Crystal & Symmetry & System & Theory & Strain energy per atom [meV atom⁻¹] & Mean in-plane stress σ$_{∥}$ (positive = tensile) [GPa] \\
\hline
Hf$_{3}$P$_{2}$S$_{3}$ & No. 189 & under biaxial strain of -3% in the (0001) plane & PET-MAD-S 1.6 (machine-learned potential) & 42.88 & -12.61 \\
SrPbTi$_{2}$O$_{6}$ & No. 123 & under biaxial strain of +0.75% in the (001) plane & PBE & 1.295 & 2.374 \\
ordered Hf$_{0.25}$Ti$_{0.75}$Si$_{2}$ & No. 21 & ε$_{biax}$ = +2% in the (001) plane, all other strains zero & PET-MAD-S 1.6 (machine-learned potential) & 11.26 & 5.992 \\
ordered NbAs$_{0.25}$P$_{0.75}$ & No. 8 & ε$_{biax}$ = +1.6% in the (100) plane, all other strains zero & PET-MAD-S 1.6 (machine-learned potential) & 10.66 & 6.271 \\